Calculated properties

At the rMS-RPBEl level, Co2Cu2NiAg (#38) (superlattice with 1/1 periodicity) shows a net moment of 0.71 μB/atom.
At the PBEsol level, TaMoRh2 (#123) (superlattice with 1/1 periodicity) shows an elastic constant C33 of 468.4 GPa, an elastic constant C44 of 148.1 GPa, a Poisson's ratio (Hill average) of 0.310, a longitudinal speed of sound in a polycrystal of 5.705 km/s, a transverse speed of sound in a polycrystal of 2.994 km/s and an elastic Debye temperature of 406.0 K.
At the r2SCANh level, ordered Sc0.5Ga0.5N (#26) shows a median energy of the optical transitions of 7.164 eV.
At the HSE06 level, Nb2Ir3Ru3 (#164) (superlattice with 2/2 periodicity) shows a density of states within about 0.4 eV of the Fermi level of 0.676 states/eV per atom.